| Crystal | Space group | Case | Theory | Remark | Result |
|---|---|---|---|---|---|
| monoclinic hafnium oxide | P21/c, #14 | Nb_Hf-Al_Hf, charge +1, spin 1/2, about C1 symmetry, nucleus: O with 1 Al at 2.07 Å and 2 Hf at 2.28 to 2.32 Å, with the most spin | DD-PBE0 on HSE06 geometries | a lower, rearranged state exists | isotropic ¹⁷O hyperfine coupling a -48.2 MHz; axial ¹⁷O hyperfine coupling b (A∥ = a + 2b) -126 MHz; quadrupole coupling eQVzz/h of ¹⁷O -14.0 MHz; net spin on the atom (in its Voronoi cell) 0.859 electrons |
| hafnon (hafnium silicate) | - | Si_Hf-Al_Si, charge 0, spin 1/2, about C1 symmetry, nucleus: O with 1 Si at 1.63 Å and 2 Hf at 2.13 to 2.24 Å, 4.92 Å from the atom with the most spin | HSE06 | a lower, rearranged state exists | isotropic ¹⁷O hyperfine coupling a -3.46 MHz; axial ¹⁷O hyperfine coupling b (A∥ = a + 2b) -2.95 MHz; net spin on the atom (in its Voronoi cell) 0.016 electrons; net s spin on the atom (in its PAW sphere) 0.001 electrons; net p spin on the atom (in its PAW sphere) 0.014 electrons |
| β-Ga2O3 | C2/m | Be on Ga's site next to C on O's site, charge 0, spin 1/2, on the Ga site with 4 O at a mean 1.84 Å and the O site with 3 Ga at a mean 1.87 Å, about C1 symmetry, nucleus: O with 1 Be at 1.67 Å and 3 Ga at 2.00 to 2.09 Å, 2.8 Å from the atom with the most spin | DD-PBE0 on HSE06 geometries | this charge is never the stable one | isotropic ¹⁷O hyperfine coupling a -13.4 MHz; axial ¹⁷O hyperfine coupling b (A∥ = a + 2b) -4.34 MHz; quadrupole coupling eQVzz/h of ¹⁷O -0.76 MHz; net spin on the atom (in its Voronoi cell) 0.025 electrons |
| monoclinic ZrO2 | P21/c | Ru on Zr's site, charge +1, spin 3/2, about C1 symmetry, nucleus: O with 1 Ru at 2.04 Å and 3 Zr at 2.21 to 2.51 Å, 2.04 Å from the atom with the most spin | HSE06 | - | isotropic ¹⁷O hyperfine coupling a -3.70 MHz; axial ¹⁷O hyperfine coupling b (A∥ = a + 2b) 3.44 MHz; quadrupole coupling eQVzz/h of ¹⁷O -3.79 MHz; field-gradient asymmetry η 0.31; net spin on the atom (in its Voronoi cell) 0.102 electrons; net s spin on the atom (in its PAW sphere) 0.002 electrons |